| Compound | Functional | Remark | Thermochemical threshold Eth(0 K) [eV] |
|---|---|---|---|
| the gas-phase dissociative electron attachment e⁻ + ReCl2 → ReCl + Cl⁻ | B2GP-PLYP-D3(BJ)//ωB97X-D3(BJ) | not checked against measurements; a ground state's spin is unsure | 0.89 |
| the gas-phase dissociative electron attachment e⁻ + InCl2(PH3) → InCl2⁻ + PH3 | PBE0-D3(BJ)//ωB97X-D3(BJ) | not checked against measurements | -2.73 |